{"compound": "rhombohedral CaScAu4Al2", "space_group": "R-3m", "system": "neutral antisite scandium on the calcium sublattice, 32-atom host supercell", "method": "LDA", "density of states within about 0.4 eV of the Fermi level [states/eV per atom]": 0.416}
{"compound": "orthorhombic Pb2Si3Ge5", "space_group": "Imm2", "method": "v2-sregTM", "density of states within about 0.4 eV of the Fermi level [states/eV per atom]": 0.117}
{"compound": "trigonal HfTi2C2N", "space_group": "P3m1", "system": "neutral missing carbon atom (next to 6 Ti), 54-atom host supercell", "method": "rev-vdW-DF2", "density of states within about 0.4 eV of the Fermi level [states/eV per atom]": 0.247}
{"compound": "VGe2", "space_group": "I4/mmm", "method": "r2SCAN+D3(BJ)", "density of states within about 0.4 eV of the Fermi level [states/eV per atom]": 0.437}
{"compound": "rhombohedral GaB4P5", "space_group": "R3m", "system": "neutral hydrogen in an interstitial position, 30-atom host supercell", "method": "r²SCAN", "density of states within about 0.4 eV of the Fermi level [states/eV per atom]": 0.084}
{"compound": "tetragonal TiAu3Zn2", "space_group": "P4/mmm", "system": "magnesium on the zinc site, 1 out of 8", "method": "GGA-PBEsol", "density of states within about 0.4 eV of the Fermi level [states/eV per atom]": 0.525, "spin polarisation near the Fermi level [%]": 5.86, "largest spin moment on one atom [μB]": 0.647}
{"compound": "cubic SrPd4In", "space_group": "F-43m", "system": "neutral antisite strontium on the indium sublattice, 24-atom host supercell", "method": "r2SCAN+rVV10", "density of states within about 0.4 eV of the Fermi level [states/eV per atom]": 0.411}
{"compound": "monoclinic Sc4Ag2ZnCd", "space_group": "C2/m", "method": "LDA", "density of states within about 0.4 eV of the Fermi level [states/eV per atom]": 1.010}
{"compound": "B2 RuAl", "space_group": "Pm-3m", "system": "Co substituting for Ru, 1 in 16", "method": "optB86b-vdW", "density of states within about 0.4 eV of the Fermi level [states/eV per atom]": 0.768}
{"compound": "Pt4LiCu11", "space_group": "Ama2", "system": "far pair", "method": "HSE", "density of states within about 0.4 eV of the Fermi level [states/eV per atom]": 0.249}
{"compound": "AuAl7", "space_group": "Fm-3m", "system": "neutral C interstitial, 64-atom cell", "method": "LDA", "density of states within about 0.4 eV of the Fermi level [states/eV per atom]": 0.368}
{"compound": "rhombohedral Co2Pt2Ni3", "space_group": "R-3m", "system": "iron on the nickel site (next to 6 Co and 6 Ni), 8.33% Fe substitution", "method": "r²SCAN", "density of states within about 0.4 eV of the Fermi level [states/eV per atom]": 0.945, "spin polarisation near the Fermi level [%]": -69.59, "net spin moment of the cell [μB]": 28.25, "largest spin moment on one atom [μB]": 3.091}